Calculated properties

With mTASK, we obtain for MgZn5S6 (magnesium zinc sulfide) [C222] an orientationally averaged effective hole mass (harmonic average) of 0.506 m₀ and a median of the optical transition energies of 8.562 eV.
Calculations on In2Al4As5Bi [P3m1] with DFT-r2SCAN (remark: doubtful: the gap is so narrow that the bands may be inverted) yield an orientationally averaged effective hole mass (harmonic average) of 0.160 m₀.
Calculations on HfZrO4 (hafnium zirconium oxide) [P-4m2] with AM05 (remark: doubtful) yield an orientationally averaged effective hole mass (harmonic average) of 1.222 m₀.
Calculations on Al4GaNP4 [Imm2] (under uniaxial strain of +2% in the [001] direction) with TASK yield an orientationally averaged effective hole mass (harmonic average) of 0.428 m₀.